AlFe2Rh2SiTi2 (P-4m2, tetragonal) | AM05 | magnetic moment 0.1 μ_B/atom
FePd7 (I4/mmm, tetragonal) | HSE | magnetic moment 0.8 μ_B/atom
VCl3 (R-3) | rev-vdW-DF2 | magnetic moment 0.5 μ_B/atom
Ti2FePtCo2Al2 (P-4m2) | PBEsol+SOC | magnetic moment 0.1 μ_B/atom
Au2V (Cmcm, orthorhombic) | r²SCAN | magnetic moment 0.0 μ_B/atom
Au2MnSc (P4/mmm, tetragonal), lattice fixed to that of ScMnPt2 | PBEsol+SOC | magnetic moment 0.6 μ_B/atom
CoGaGe (P4/nmm), -2.4% biaxial strain in the (001) plane | PBEsol+SOC | magnetic moment 0.1 μ_B/atom
murdochite-type Mg6MnO8, -0.5% [001] uniaxial strain | LDA | magnetic moment 0.2 μ_B/atom